First-principles data

r2SCAN+rVV10 gives an inverse perovskite Ba3PbO(100) slab (terminated by a half-occupied layer of Ba2O, with BaPb beneath) an outward displacement of the outermost Ba atoms relative to the slab centre of -0.22 angstrom and an outward displacement of the outermost O atoms relative to the slab centre of -0.30 angstrom.

HSE06 predicts that MgAs2Te4 (R-3m) has a computed monolayer band gap of 1.18 eV.

HSE06 predicts that an In_Sn center in In2SnO5 (Cmcm) has a double donor level (2+/+) above E_v of 0.57 eV, a double donor level (2+/+) below E_c of 2.35 eV, a transition level (+/−) above E_v of 1.17 eV and a transition level (+/−) below E_c of 1.75 eV.

r²SCAN gives a NiMn2O6(0001) slab (P-31m) (terminated by 3 O, with 2 Mn beneath) an E_vac − E_F of 8.15 eV.